{"formula": "ordered W0.4Mo0.6Se2", "sg": "Cm, No. 8", "case": "two-dimensional (2D) nanosheet, layer count 2", "xc": "r2SCAN+D3(BJ)", "direction-averaged hole mass mh (harmonic mean) [m₀]": 1.282}
{"formula": "Nb3Ta2Zr", "sg": "P4/mmm, No. 123", "case": "(110) surface plane, 7.0 Å thick film", "xc": "AM05", "density of states N(E) averaged over approximately EF ± 0.2 eV [states/eV per atom]": 1.452}
{"formula": "CdRb2SbH", "sg": "P21/m, No. 11", "case": "(010) surface plane, 7.1 Å thick film", "xc": "r2SCAN+SOC", "remark": "doubtful: it includes the strain energy of another functional's geometry", "γ_surf [J/m2]": 0.31}
{"formula": "PdCo2Fe2Ni2", "sg": "Pm, No. 6", "xc": "SevenNet-l3i5 (machine-learned potential)", "volume per atom [Å³ per atom]": 12.0}